DFT results

| Compound | Space group | System | Theory | Remark | Result |
|---|---|---|---|---|---|
| the aqueous equilibrium [Ga(HO2)(H2O)5]²⁺ + HO2⁻ ⇌ [Ga(HO2)2(H2O)4]⁺ + H2O | - | ligand, in any protonation state: peroxide | ωB97M-V/SMD//B3LYP-D4 with 12 explicit outer waters plus a DLPNO-CCSD(T) correction found without them | the same calculation in ωB97M-V/SMD missed its lab check; the method's mean absolute error on like measurements is 2.3 log units | log10 of the association constant at 25 °C 7.3 |
| a-Al2O3 (7.2 OH/nm²) | - | reaction MoCl5 → MoCl4* + Cl* at a full inhibitor layer of butylphosphonic acid (bound by BuPO3H2 + OH* → PC4H10O3* + H2O; 5.4 per nm²), 1.11 nm² surface unit cell | rev-vdW-DF2//r²SCAN+rVV10 | not checked against measurements; from a constrained structure, not a true saddle; one patch of a glass that a learned potential made; the reference layer relaxed to a lower form; the slab has a lower form | E_TS relative to the separated reactants 9.24 eV; surface reaction barrier starting from the adsorbed state 9.70 eV; increase in TS energy caused by the inhibitor, relative to the uninhibited surface, each at its best site 10.65 eV |
| MoO(OH)(ads) → MoO(ads) + OH(ads) on Mo(321) | - | - | optB88-vdW//rev-vdW-DF2 | this method puts whole depositions too far uphill | surface reaction energy ΔE, each adsorbate in its own cell -0.48 eV |
| diamond cubic silicon | - | substitutional oxygen dopant, lowest formation energy configuration for each q | HSE06 | a charge isn't stable at this strain | ε(0/-1) − E_VBM at -2% (001) biaxial strain, lowest-energy orientation 1.031 eV |
| amorphous-phase Ru2Al3 | - | quenched from the melt | r²SCAN on PBEsol geometries | a learned potential made the glass | approximate Ru share of the PDOS at E_F 93 %; approximate Al share of the PDOS at E_F 7 % |
| an isolated pair of neutral In and Bi atoms | - | lowest electronic state found, head-on collision, by centre-of-mass energy | scalar-relativistic CCSD(T) | not checked against measurements | minimum internuclear distance at a collision energy of 300 eV 1.041 Å |
| nickel monoaluminide | Pm-3m, no. 221 | silver-on-aluminum substitution, chemical potentials bounded by the elemental phases or spontaneous vacancy formation, competing compounds not considered | optB86b-vdW on r²SCAN geometries | not checked against measurements | E_sol(Ag), Ni-rich, μ_Ag = E_bulk(Ag) 0.38 eV; E_sol(Ag), Al-rich, μ_Ag = E_bulk(Ag) 1.45 eV |
| clean monoclinic ZrO2(-111) surface | - | surface Zr atom (bonded to 6 O, and to F of the adsorbate; 1.3 Å below the adsorbate-free surface's top heavy atom; one of 2 alike) beside reacted SiF4 (split into F3Si (on O and Zr) and F (on Zr)), at a coverage of 0.75/nm² | r²SCAN ΔSCF on r²SCAN+rVV10 geometries | its lab check passed, but had no case like this; other products may be lower; less sure for a transition metal in a compound | binding energy offset of the zirconium 3d5/2 photoemission peak from the substrate's own peak 0.13 eV; Zr 3d5/2 XPS shift due to initial-state effects, measured from the substrate's own peak -0.01 eV; final-state term of ΔE_B(Zr 3d5/2) relative to the substrate peak 0.14 eV |
| clean RuAl(110) slab | - | Ti atom (bonded to 4 I, and to 2 Ru and 2 Al of the surface) of intact adsorbed TiI4, at a coverage of 1.00/nm² | r²SCAN ΔSCF on r²SCAN+rVV10 geometries | not checked against measurements; partly dissociated, with a bond stretched by over 18%; at best metastable, as a reacted form is lower; less sure for a transition metal in a compound | core-level Ti 2p3/2 binding-energy shift (relative to Ti bonded to 4 I in gaseous titanium tetraiodide, after adding the adsorbate-free surface's work function) -4.02 eV; initial-state part of the Ti 2p3/2 shift (relative to Ti bonded to 4 I in gaseous titanium tetraiodide, after adding the adsorbate-free surface's work function) -1.33 eV; final-state (screening) part of the Ti 2p3/2 shift (relative to Ti bonded to 4 I in gaseous titanium tetraiodide, after adding the adsorbate-free surface's work function) -2.69 eV |
| low-density a-InGaZnO4 (ρ = 4.75 g/cm³) | - | O atom (bonded to 1 In, 1 Ga and 1 Zn; to 1 In, 1 Ga and 2 Zn without the defect; 2.56 Å from the defect) at an O vacancy (charge 0; the missing O was bonded to 1 In, 1 Ga and 1 Zn; nearest metals In at 1.6 Å, Ga at 1.7 Å, Zn at 1.8 Å, In at 3.7 Å and Zn at 4.0 Å) | r²SCAN | not checked against measurements; a learned potential made the glass; with the core hole its sign may differ | initial-state O 1s core-level binding energy shift relative to the O average in the defect-free film -0.44 eV; defect-induced initial-state shift in the O 1s binding energy of the same atom -0.12 eV |
| isolated neutral As–Sr diatomic system | - | interaction energy as a fraction of the bare internuclear repulsion, lowest state identified | scalar-relativistic r²SCAN | not checked against measurements | screening function at an interatomic distance of 2.2 Å -1.47e-05; screening function at an interatomic distance of 2.4 Å -0.000122 |
| formation of the C2H4⁺ fragment ion via e⁻ + Ru(C2H4) → Ru + C2H4⁺ + 2e⁻ in the gas phase | - | - | PBE0-D3(BJ)//ωB97X-D3(BJ) | not checked against measurements; an atom's spin-orbit lowering may be too small | E_th (thermochemical, 0 K) 11.76 eV |
| isolated neutral Al–Hf diatomic system | - | lowest of the calculated electronic states | scalar-relativistic r²SCAN | - | HOMO energy at 0.25 Å -4.77 eV; HOMO energy at 0.3 Å -4.33 eV; HOMO energy at 0.35 Å -4.47 eV; HOMO energy at 0.4 Å -4.61 eV; HOMO energy at 0.45 Å -4.61 eV; HOMO energy at 0.5 Å -4.36 eV |
| gas-phase reaction GaMe2(NiPr2) → GaHMe2 + iPrN=CMe2 | - | - | CCSD(T)//PBE0-D3(BJ) | not checked against measurements | ΔH_298K for the reaction 120.2 kJ mol⁻¹ |
| methylated a-SiO2 representing SiOCH, with surface densities of 2.8 nm⁻² for Si-CH3 and 1.4 nm⁻² for OH | - | bis(cyclopentadienyl)cobalt adsorbed on a full inhibitor layer of (dimethylamino)trimethylsilane (bound by SiMe3(NMe2) + H* → SiC3H9* + C2H7N; 0.7 per nm²), 1.45 nm² surface unit cell | rev-vdW-DF2//r²SCAN+rVV10 | not checked against measurements; one patch of a glass that a learned potential made; the slab may have a lower form | adsorption energy of the intact molecule, negative when bound -0.55 eV |
| clean C54 TiSi2(001) surface | - | Mo atom (in F4Mo; bonded to 4 F, and to 2 Si of the surface) of reacted MoF6 (split into F4Mo (on Si and Ti) and 2 × F (on Ti)), at a coverage of 0.64/nm² | r²SCAN on r²SCAN+rVV10 geometries | the thin slab distorts; the surface is metastable, as it has a lower form; other products may be lower | ground-state Bader charge of Mo 1.54 e; q_Bader(Mo) with the core hole (hole charge included) 1.12 e; change in adsorbate Bader electron population from the ground state to the core-hole state (overestimates electron transfer) 1.32 |
| gas-phase dissociative ionization e⁻ + Ir(C5Me5)(C2H4) → Ir(C5Me5) + C2H4⁺ + 2 e⁻ | - | - | ωB97M-V//ωB97X-D3(BJ) | not checked against measurements; a ground state's spin is unsure | E_th (thermochemical, 0 K) 13.20 eV |
| gas-phase reaction WF5(NEt2) → WF5 + NEt2 | - | - | r²SCAN-D4//PBE0-D3(BJ) | not checked against measurements | bond dissociation enthalpy, ΔH_298 314.4 kJ mol⁻¹ |
| one Cs atom on suspended single-layer 1H-MoS2 with two vertically aligned S vacancies, one per face | - | as adsorbed | r²SCAN+rVV10 | this method missed its lab check | out-of-plane distance from the centre plane of the sheet 3.72 Å |
| amorphous hydrogenated silicon nitride (SiN:H) with 20 atomic percent hydrogen (simulation cell Si44N62H26) | - | one H2 molecule, most stable location in one simulation box, center-to-nearest-atom distance in undisturbed glass: 2.02 Å, shortest H···H contact: 2.01 Å | rev-vdW-DF2 on r²SCAN+rVV10 geometries | not checked against measurements; the glass is a bond-switching model | binding energy of the dissolved species in the host (free gas as zero, negative if bound) -0.01 eV |
| reaction cyclo[CH2CH2CH2CH2CH2]* → cyclo[CH2CH2CH2CH2CH]* + H* on Si-terminated Mo3Si(110) | - | - | rev-vdW-DF2 | not checked against measurements | surface reaction energy ΔE, each adsorbate in its own cell 0.12 eV |
| a-InZnO (In:Zn = 1:5) | - | Zn atom (bonded to 4 O at 1.93 to 1.99 Å), non-defective cell, melt-quench realization 1 | LAK on r²SCAN geometries | such values missed their lab check; a learned potential made the glass | ⁶⁷Zn NQCC (C_Q) 15.3 MHz |
| bilayer HfS2 (antiparallel, AbC AcB stacking) | - | registry given bottom first, anions in caps, symmetric dual-gate FET doping, electronic T = 300 K, frozen ions | r²SCAN+rVV10 | not checked against measurements | layer-resolved carrier fraction (layer 1 from the bottom, n_e = 0.3×10¹³ cm⁻²) 0.34; layer-resolved carrier fraction (layer 2 from the bottom, n_e = 0.3×10¹³ cm⁻²) 0.66; layer-resolved carrier fraction (layer 1 from the bottom, n_e = 1×10¹³ cm⁻²) 0.42; layer-resolved carrier fraction (layer 2 from the bottom, n_e = 1×10¹³ cm⁻²) 0.58; layer-resolved carrier fraction (layer 1 from the bottom, n_e = 3×10¹³ cm⁻²) 0.47; layer-resolved carrier fraction (layer 2 from the bottom, n_e = 3×10¹³ cm⁻²) 0.53 |
| gas-phase reaction SiH3(NsBu2) → SiH(NsBu2) + H2 | - | - | PBE0-D3(BJ) | the same calculation in ωB97M-V missed its lab check | ΔH‡ (298 K), one step 234.6 kJ mol⁻¹; S_TS − S_reactants at 298 K and 1 bar, single step -7 J/(mol K) |
| copper | Fm-3m, no. 225 | suspended (100)-oriented film, 3.93 nm in thickness,, decomposed using atomic-sphere projections, conduction along [011] at 300 K, film of 22 atomic planes | r²SCAN | - | relative surface-state contribution to the ballistic conductance (states with over 75% weight within 5 Å of the surface) 2 % |
| isolated neutral Ne–Ba diatomic system | - | lowest of the calculated electronic states | scalar-relativistic r²SCAN | - | HOMO energy at 3.25 Å -3.16 eV; HOMO energy at 3.5 Å -3.19 eV |
| second transition state in the aqueous oxidation of the Si-Ge bond of Si(OSiH3)3-GeH3 (a cluster model of SiGe under its native oxide) by peracetic acid | - | 3 further explicit waters, etchant at 1 mol/L, multistep oxidation; at this point: Ge-O forms, Si-Ge breaks, O-O breaks and 2 H transfers | ωB97M-V/SMD//B3LYP-D4 | - | WBI of the Si–Ge bond to the leaving group 0.71; IAO-derived charge of the silicon center 1.58 e; IAO charge q(Ge) of the leaving atom 0.16 e |
| C-type yttrium oxide | - | palladium-on-yttrium substitution, 8a site, CN = 6 (O), d_avg = 2.28 Å | DD-RSH-CAM | a further charge may be stable | highest stable charge state 1 e; lowest value of q among the stable charge states -3 e |
| electron-induced dipolar dissociation of gaseous WSF2 into S⁻ and WF2⁺ | - | - | B2GP-PLYP-D3(BJ)//ωB97X-D3(BJ) | not checked against measurements | E_th (thermochemical, 0 K) 12.05 eV |
| alpha-gallium nitride | - | zinc-on-gallium substitution, -1 charge state, 1 × 10²⁰ defects per cm³, excluding scattering by free carriers, isotropic average | PBEsol (partly with r²SCAN force constants) + T-matrix and Boltzmann transport | the same calculation in r2SCAN missed its lab check on dopants that give free carriers; the defect's scattering is probably a little low | lattice thermal conductivity κ_L at 300 K for a boundary mean free path of 20 nm 18.4 W m-1 K-1; lattice thermal conductivity κ_L at 300 K for a boundary mean free path of 100 nm 47.4 W m-1 K-1; lattice thermal conductivity κ_L at 300 K for a boundary mean free path of 1000 nm 104 W m-1 K-1 |
| Si0.5Ge0.5(100)-(2×1) slab with every dimer atom bonded to a single F | - | etch step F2(g) → F (on its neighbour Si and a further Si) + F (on its neighbour Si), with the surface's Si-Si parted (the first reaction of F2 near the Ge-Si dimer bond of (*Si)2(*SiF)GeF), Ge site with initial d(Ge–F) = 1.74 Å and d(Ge–Si) = 2.40, 2.41, 2.46 Å, 1.22 nm² supercell | r²SCAN+rVV10 | this method missed its lab check on barriers; another bond may react more easily; one random arrangement of the alloy; the saddle may be that of another motion | E(TS) − E(adsorbed state) 0.04 eV; transition state energy with respect to the separated reactants -0.17 eV; barrier height for the reverse reaction 6.21 eV; overall activation barrier (maximum energy increase from any state to a subsequent one) 0.04 eV |
| 4H-silicon carbide | - | vacant silicon site complexed with a fluorine-on-carbon substitution, 4H polytype, charge +1, spin 1, on the hexagonal site of Si and the quasi-cubic site of C, about Cs symmetry, nucleus: Si with 4 C at 1.83 to 1.90 Å, 1.83 Å from the atom with the most spin, mean of 2 alike, the higher in isotropic coupling's size of 2 such | PBEsol on HSE06 geometries | the isotropic part lacks core polarization | ²⁹Si isotropic hf coupling (A_xx + A_yy + A_zz)/3 8.12 MHz; anisotropic ²⁹Si hyperfine constant b (A∥ = a + 2b) -0.42 MHz |